Simulation summary

formula; space group; system; method; remark; relaxation energy (charge 0, from the geometry of charge -1) [eV]; Huang Rhys factor (charge 0, from the geometry of charge -1); effective phonon energy (charge 0, along the 0/-1 configuration coordinate) [meV]; relaxation energy (charge -1, from the geometry of charge 0) [eV]; Huang Rhys factor (charge -1, from the geometry of charge 0); effective phonon energy (charge -1, along the 0/-1 configuration coordinate) [meV]
monoclinic HfO2; P21/c; interstitial F, net spin 1 μB at charge 0 and 0 μB at charge -1, in a metastable form at charge 0; DD-r2SCAN; such values missed their lab check; 1.47; 45; 29; 1.72; 50; 31